Within r2SCAN, a Ga atom (bonded to 4 O at 1.81 to 1.91 Å) (the higher in coupling of 2 such) in low-density a-InGaZnO4 (ρ = 4.75 g/cm³) (quenched, defect-free, sample ID 1) (remark: such values missed their lab check; a learned potential made the glass) is found to have a ⁷¹Ga quadrupole coupling constant (C_Q) of -17.9 MHz and a quadrupolar asymmetry parameter ηQ of 0.65.

A Ga atom (bonded to 4 O; 2.66 Å from the defect) at an O vacancy (charge 0; the missing O was bonded to 3 Ga; nearest metals Ga at 1.5 Å, Ga at 1.7 Å, Ga at 2.7 Å, Zn at 3.1 Å and Zn at 3.2 Å) in gallium zinc oxide (amorphous, 1 Ga per 1 Zn) was studied in LAK on r2SCAN geometries (remark: such values missed their lab check; a learned potential made the glass), where its ⁷¹Ga quadrupole coupling constant (C_Q) equals 20.2 MHz.

A Ga atom (bonded to 4 O at 1.84 to 1.89 Å) (the higher in coupling of 2 such) in amorphous In-Ga-Zn oxide (In:Ga:Zn = 2:1:3) (defect-free, quenched sample 2) was studied in HSE06 on r2SCAN geometries (remark: such values missed their lab check; a learned potential made the glass), where its ⁷¹Ga quadrupole coupling constant (C_Q) equals 16.0 MHz.

A Ga atom (bonded to 4 O; 3.65 Å from the defect) at interstitial H (charge +1; as a hydroxyl; nearest metals Ga at 2.4 Å, In at 2.7 Å, In at 2.7 Å, Ga at 3.0 Å and Zn at 3.3 Å) in amorphous In-Ga-Zn oxide (In:Ga:Zn = 1:3:2) was studied in LAK on r2SCAN geometries (remark: such values missed their lab check; a learned potential made the glass), where its ⁷¹Ga quadrupole coupling constant (C_Q) equals 14.2 MHz.

A Ga atom (bonded to 4 O; 2.67 Å from the defect) at an O vacancy (charge +2; the missing O was bonded to 1 Ga and 2 Zn; nearest metals Zn at 2.4 Å, Zn at 2.5 Å, Ga at 2.7 Å, In at 2.9 Å and Ga at 3.4 Å) in amorphous phase of In-Ga-Zn-O with 5:1:3 cation stoichiometry was studied in HSE06 on r2SCAN geometries (remark: such values missed their lab check; a learned potential made the glass), where its ⁷¹Ga quadrupole coupling constant (C_Q) equals 14.2 MHz.

A Ga atom (bonded to 5 O at 1.90 to 2.00 Å) in amorphous phase of In-Ga-Zn-O with 4:1:1 cation stoichiometry (quenched, defect-free, sample ID 3) was studied in r2SCAN (remark: such values missed their lab check; a learned potential made the glass), where its ⁷¹Ga quadrupole coupling constant (C_Q) equals 11.2 MHz and its quadrupolar asymmetry parameter ηQ equals 0.68.

A Ga atom (bonded to 5 O at 1.84 to 2.01 Å) in amorphous phase of In-Ga-Zn-O with 1:1:4 cation stoichiometry (quenched, defect-free, sample ID 2) was studied in HSE06 on r2SCAN geometries (remark: such values missed their lab check; a learned potential made the glass), where its ⁷¹Ga quadrupole coupling constant (C_Q) equals 18.9 MHz.

Within LAK on r2SCAN geometries, a Ga atom (neighbours O at 1.82, 1.84, 1.90 and 1.91 Å; nearest metal In at 3.17 Å; 2.36 Å from the defect) at interstitial H (charge +1; as a hydroxyl; nearest metals Ga at 2.4 Å, In at 2.7 Å, Ga at 3.0 Å, Ga at 3.0 Å and In at 3.1 Å) in indium gallium oxide (amorphous, 1 In per 1 Ga) (remark: such values missed their lab check; a learned potential made the glass) is found to have a ⁷¹Ga quadrupole coupling constant (C_Q) of -24.0 MHz and a quadrupolar asymmetry parameter ηQ of 0.20.